amorphous SiO<sub>2</sub> surface with an OH density of 4.1 nm⁻², Mo(CO)6 adsorbed on a full inhibitor layer of trimethoxy(phenyl)silane (bound by SiPh(OMe)3 + H* → SiC8H11O2* + CH4O; 2.1 per nm²), less one molecule per cell,, simulation cell cross-section 1.45 nm² | transition-state theory on rev-vdW-DF2//r²SCAN+rVV10 (remark: not checked against measurements; one patch of a glass that a learned potential made; the reference layer relaxed to a lower form; the slab has a lower form; with estimated vibrations) | Arrhenius activation energy for molecular desorption (250 °C): 0.55 eV | log10 of the rate coefficient for molecular desorption in s⁻¹ at 150 °C: 9.9 | log10 of the rate coefficient for molecular desorption in s⁻¹ at 250 °C: 11.2 | log10 of the rate coefficient for molecular desorption in s⁻¹ at 350 °C: 12.0
a-Si<sub>3</sub>N<sub>4</sub> with 4.3 NH<sub>2</sub>/nm² and 4.3 NH/nm², HfI4 adsorbed on a full inhibitor layer of acetic acid (bound by AcOH + NH2* → C2H3O2* + NH3; 4.3 per nm²), less one molecule per cell,, simulation cell cross-section 1.16 nm² | transition-state theory on optB88-vdW//r²SCAN+rVV10 (remark: not checked against measurements; one patch of a glass that a learned potential made; the slab has a lower form; with estimated vibrations) | Arrhenius activation energy for molecular desorption (250 °C): 1.80 eV | log10 of the rate coefficient for molecular desorption in s⁻¹ at 150 °C: -2.8 | log10 of the rate coefficient for molecular desorption in s⁻¹ at 250 °C: 1.3 | log10 of the rate coefficient for molecular desorption in s⁻¹ at 350 °C: 4.1
bare W(110), HfCl4 adsorbed on a full inhibitor layer of pyrrole (bound by pyrrole → C4H4N* + ½ H2; 4.7 per nm²), less one molecule per cell,, 1.48 nm² cell | transition-state theory on optB88-vdW//r²SCAN+rVV10 (remark: not checked against measurements; with estimated vibrations) | Arrhenius activation energy for molecular desorption (250 °C): 1.18 eV | log10 of the rate coefficient for molecular desorption in s⁻¹ at 150 °C: 4.3 | log10 of the rate coefficient for molecular desorption in s⁻¹ at 250 °C: 7.0 | log10 of the rate coefficient for molecular desorption in s⁻¹ at 350 °C: 8.8
amorphous HfO<sub>2</sub> surface with an OH density of 6.7 nm⁻², MoO2Cl2 adsorbed on a full inhibitor layer of acetylacetone (enol) (bound by Hacac + OH* → C5H7O2* + H2O; 3.3 per nm²), less one molecule per cell,, simulation cell cross-section 1.19 nm² | transition-state theory on HSE06-D3(BJ)//r²SCAN+rVV10 (remark: not checked against measurements; one patch of a glass that a learned potential made; with estimated vibrations) | Arrhenius activation energy for molecular desorption (400 °C): 1.36 eV | log10 of the rate coefficient for molecular desorption in s⁻¹ at 250 °C: 4.8 | log10 of the rate coefficient for molecular desorption in s⁻¹ at 400 °C: 7.7 | log10 of the rate coefficient for molecular desorption in s⁻¹ at 550 °C: 9.6
clean (100) surface of TiN, (1-ethyl-1,4-cyclohexadiene)(ethylbenzene)ruthenium adsorbed, simulation cell cross-section 1.16 nm² | transition-state theory on r²SCAN+rVV10 (remark: not checked against measurements; a lower, reacted state exists; crowded by its periodic images) | Arrhenius activation energy for molecular desorption (250 °C): 1.17 eV | log10 of the pre-exponential factor for molecular desorption in s⁻¹ at 250 °C: 18.2 | log10 of the rate coefficient for molecular desorption in s⁻¹ at 150 °C: 4.2 | log10 of the rate coefficient for molecular desorption in s⁻¹ at 250 °C: 6.9 | log10 of the rate coefficient for molecular desorption in s⁻¹ at 350 °C: 8.7 | log10 of the rate coefficient for molecular desorption in s⁻¹ at 450 °C: 10.0
AlN(0001) with 75% of the surface Al atoms bearing NH<sub>2</sub> and 25% bearing NH<sub>3</sub>, tris(acetylacetonato)ruthenium adsorbed, simulation cell cross-section 1.00 nm² | transition-state theory on HSE06-D3(BJ)//r²SCAN+rVV10 (remark: not checked against measurements; crowded by its periodic images; the polar slab has an unscreened field) | Arrhenius activation energy for molecular desorption (250 °C): 0.83 eV | log10 of the rate coefficient for molecular desorption in s⁻¹ at 150 °C: 10.5 | log10 of the rate coefficient for molecular desorption in s⁻¹ at 250 °C: 12.4
amorphous Al<sub>2</sub>O<sub>3</sub> surface with an OH density of 7.2 nm⁻², iodoethane adsorbed, simulation cell cross-section 1.11 nm² | transition-state theory on ωB97M-V//r²SCAN+rVV10 (remark: not checked against measurements; one patch of a glass that a learned potential made; the slab has a lower form) | Arrhenius activation energy for molecular desorption (250 °C): 0.60 eV | log10 of the rate coefficient for molecular desorption in s⁻¹ at 150 °C: 9.3 | log10 of the rate coefficient for molecular desorption in s⁻¹ at 250 °C: 10.7 | log10 of the rate coefficient for molecular desorption in s⁻¹ at 350 °C: 11.6 | log10 of the rate coefficient for molecular desorption in s⁻¹ at 450 °C: 12.2
clean Cu(111), HfCl4 adsorbed on a full inhibitor layer of methanethiol (bound by MeSH → CH3S* + ½ H2; 6.1 per nm²), less one molecule per cell,, simulation cell cross-section 1.48 nm² | transition-state theory on r²SCAN+rVV10 (remark: not checked against measurements; the inhibitors move aside, over an unknown barrier; with estimated vibrations) | Arrhenius activation energy for molecular desorption (250 °C): 1.82 eV | log10 of the pre-exponential factor for molecular desorption in s⁻¹ at 250 °C: 16.8 | log10 of the rate coefficient for molecular desorption in s⁻¹ at 150 °C: -4.8 | log10 of the rate coefficient for molecular desorption in s⁻¹ at 250 °C: -0.7 | log10 of the rate coefficient for molecular desorption in s⁻¹ at 350 °C: 2.1
Cu<sub>2</sub>O(100) with 5.6×10¹⁴ cm⁻² bridging OH (copper native oxide model), isopropoxodimethylaluminium adsorbed, simulation cell cross-section 1.43 nm² | transition-state theory on HSE06-D3(BJ)//r²SCAN+rVV10 (remark: not checked against measurements; includes a rearrangement of the surface) | Arrhenius activation energy for molecular desorption (250 °C): 1.77 eV | log10 of the rate coefficient for molecular desorption in s⁻¹ at 150 °C: -1.1 | log10 of the rate coefficient for molecular desorption in s⁻¹ at 250 °C: 3.0 | log10 of the rate coefficient for molecular desorption in s⁻¹ at 350 °C: 5.7 | log10 of the rate coefficient for molecular desorption in s⁻¹ at 450 °C: 7.6
amorphous TiO2 with 4.1 OH per nm², bis(tert-butylimido)bis(dimethylamido)molybdenum adsorbed, 1.46 nm² cell | transition-state theory on ωB97M-V//r²SCAN+rVV10 (remark: not checked against measurements; one patch of a glass that a learned potential made) | Arrhenius activation energy for molecular desorption (250 °C): 1.81 eV | log10 of the rate coefficient for molecular desorption in s⁻¹ at 150 °C: 2.9 | log10 of the rate coefficient for molecular desorption in s⁻¹ at 250 °C: 7.0 | log10 of the rate coefficient for molecular desorption in s⁻¹ at 350 °C: 9.8 | log10 of the rate coefficient for molecular desorption in s⁻¹ at 450 °C: 11.8
clean Ru(0001), MoO2Cl2 adsorbed on a full inhibitor layer of trimethoxy(propyl)silane (bound by Si(nPr)(OMe)3 → SiC6H15O3* + ½ H2; 1.9 per nm²), simulation cell cross-section 1.57 nm² | transition-state theory on rev-vdW-DF2//r²SCAN+rVV10 (remark: not checked against measurements; it binds more strongly between the inhibitors; the adsorbed precursor is ionized, so this holds only at about one per cell; with estimated vibrations) | Arrhenius activation energy for molecular desorption (400 °C): 0.66 eV | log10 of the rate coefficient for molecular desorption in s⁻¹ at 250 °C: 10.0 | log10 of the rate coefficient for molecular desorption in s⁻¹ at 400 °C: 11.5 | log10 of the rate coefficient for molecular desorption in s⁻¹ at 550 °C: 12.4
amorphous InGaZnO<sub>4</sub> surface with an OH density of 6.9 nm⁻², bis(ethylcyclopentadienyl)ruthenium adsorbed on a full inhibitor layer of (dimethylamino)trimethylsilane (bound by SiMe3(NMe2) + H* → SiC3H9* + C2H7N; 3.4 per nm²), simulation cell cross-section 1.16 nm² | transition-state theory on optB88-vdW//r²SCAN+rVV10 (remark: not checked against measurements; crowded by its periodic images; one patch of a glass that a learned potential made; the slab has a lower form; with estimated vibrations) | Arrhenius activation energy for molecular desorption (250 °C): 0.86 eV | log10 of the rate coefficient for molecular desorption in s⁻¹ at 150 °C: 8.0 | log10 of the rate coefficient for molecular desorption in s⁻¹ at 250 °C: 10.0 | log10 of the rate coefficient for molecular desorption in s⁻¹ at 350 °C: 11.3
amorphous Ta<sub>2</sub>O<sub>5</sub> surface with an OH density of 4.7 nm⁻², tricarbonyl(trimethylenemethane)ruthenium adsorbed on a full inhibitor layer of acetylacetone (enol) (bound by Hacac + OH* → C5H7O2* + H2O; 3.1 per nm²), simulation cell cross-section 1.27 nm² | transition-state theory on optB88-vdW//r²SCAN+rVV10 (remark: not checked against measurements; one patch of a glass that a learned potential made; the slab has a lower form; with estimated vibrations) | Arrhenius activation energy for molecular desorption (250 °C): 0.78 eV | log10 of the rate coefficient for molecular desorption in s⁻¹ at 150 °C: 8.3 | log10 of the rate coefficient for molecular desorption in s⁻¹ at 250 °C: 10.1 | log10 of the rate coefficient for molecular desorption in s⁻¹ at 350 °C: 11.2
hydroxylated monoclinic ZrO2(-111), with 4.5 bridging OH per nm², H2O adsorbed on a full inhibitor layer of aniline (bound by aniline + OH* → C6H6N* + H2O; 2.3 per nm²), 1.33 nm² cell | transition-state theory on HSE06-D3(BJ)//r²SCAN+rVV10 (remark: r2SCAN+rVV10 missed its lab check on layers' densities and losses) | Arrhenius activation energy for molecular desorption (250 °C): 0.77 eV | log10 of the rate coefficient for molecular desorption in s⁻¹ at 150 °C: 7.1 | log10 of the rate coefficient for molecular desorption in s⁻¹ at 250 °C: 8.8 | log10 of the rate coefficient for molecular desorption in s⁻¹ at 350 °C: 10.0 | log10 of the rate coefficient for molecular desorption in s⁻¹ at 450 °C: 10.8
disordered RuO2 layer on Ru(0001), with 3.8 OH per nm² (a model of ruthenium's native oxide), acetylacetone (enol) adsorbed, 1.57 nm² cell | transition-state theory on optB88-vdW//r²SCAN+rVV10 (remark: not checked against measurements; its electronic state is in doubt; one patch of a glass that a learned potential made) | Arrhenius activation energy for molecular desorption (250 °C): 1.09 eV | log10 of the rate coefficient for molecular desorption in s⁻¹ at 150 °C: 5.9 | log10 of the rate coefficient for molecular desorption in s⁻¹ at 250 °C: 8.4 | log10 of the rate coefficient for molecular desorption in s⁻¹ at 350 °C: 10.0 | log10 of the rate coefficient for molecular desorption in s⁻¹ at 450 °C: 11.2
bare tetragonal W2N(001), of the β-Mo2N type, RuO4 adsorbed, simulation cell cross-section 1.46 nm² | transition-state theory on r²SCAN+rVV10 (remark: not checked against measurements; the slab has a lower form) | Arrhenius activation energy for molecular desorption (250 °C): 11.37 eV | log10 of the pre-exponential factor for molecular desorption in s⁻¹ at 250 °C: 18.4 | log10 of the rate coefficient for molecular desorption in s⁻¹ at 150 °C: -117.1 | log10 of the rate coefficient for molecular desorption in s⁻¹ at 250 °C: -91.2 | log10 of the rate coefficient for molecular desorption in s⁻¹ at 350 °C: -73.6 | log10 of the rate coefficient for molecular desorption in s⁻¹ at 450 °C: -61.0
silicon (100) surface, 2×1 dimer reconstruction, with one hydrogen atom on each dimer atom, HfCl4 adsorbed on a full inhibitor layer of butylphosphonic acid (bound by BuPO3H2 + H* → PC4H10O3* + H2; 5.1 per nm²), simulation cell cross-section 1.18 nm² | transition-state theory on HSE06-D3(BJ)//r²SCAN+rVV10 (remark: not checked against measurements; with estimated vibrations) | Arrhenius activation energy for molecular desorption (250 °C): 0.47 eV | log10 of the rate coefficient for molecular desorption in s⁻¹ at 150 °C: 10.9 | log10 of the rate coefficient for molecular desorption in s⁻¹ at 250 °C: 12.0 | log10 of the rate coefficient for molecular desorption in s⁻¹ at 350 °C: 12.7
clean Mo(110), MoO2Cl2 adsorbed on a full inhibitor layer of hexamethyldisilazane (bound by SiMe3(NHSiMe3) → SiC3H10N* + SiC3H9*; 1.3 per nm²), simulation cell cross-section 1.54 nm² | transition-state theory on r²SCAN+rVV10 (remark: not checked against measurements; the adsorbed precursor is ionized, so this holds only at about one per cell; with estimated vibrations) | Arrhenius activation energy for molecular desorption (400 °C): 0.46 eV | log10 of the pre-exponential factor for molecular desorption in s⁻¹ at 400 °C: 16.4 | log10 of the rate coefficient for molecular desorption in s⁻¹ at 250 °C: 11.9 | log10 of the rate coefficient for molecular desorption in s⁻¹ at 400 °C: 13.0
clean Pt(111), HfCl4 adsorbed on a full inhibitor layer of trimethoxy(propyl)silane (bound by Si(nPr)(OMe)3 → SiC6H15O3* + ½ H2; 1.8 per nm²), less one molecule per cell,, simulation cell cross-section 1.67 nm² | transition-state theory on r²SCAN+rVV10 (remark: not checked against measurements; with estimated vibrations) | Arrhenius activation energy for molecular desorption (250 °C): 2.57 eV | log10 of the pre-exponential factor for molecular desorption in s⁻¹ at 250 °C: 17.2 | log10 of the rate coefficient for molecular desorption in s⁻¹ at 150 °C: -13.5 | log10 of the rate coefficient for molecular desorption in s⁻¹ at 250 °C: -7.6 | log10 of the rate coefficient for molecular desorption in s⁻¹ at 350 °C: -3.6
amorphous WO<sub>3</sub> slab with a surface OH density of 4.1 per nm², modeling the native oxide on tungsten, H2O adsorbed on a full inhibitor layer of acetic acid (bound by AcOH + OH* → C2H3O2* + H2O; 3.4 per nm²), simulation cell cross-section 1.46 nm² | transition-state theory on r²SCAN+rVV10 (remark: this method missed its lab check on layers' densities and losses; one patch of a glass that a learned potential made) | Arrhenius activation energy for molecular desorption (250 °C): 0.79 eV | log10 of the pre-exponential factor for molecular desorption in s⁻¹ at 250 °C: 16.8 | log10 of the rate coefficient for molecular desorption in s⁻¹ at 150 °C: 7.3 | log10 of the rate coefficient for molecular desorption in s⁻¹ at 250 °C: 9.2 | log10 of the rate coefficient for molecular desorption in s⁻¹ at 350 °C: 10.4 | log10 of the rate coefficient for molecular desorption in s⁻¹ at 450 °C: 11.2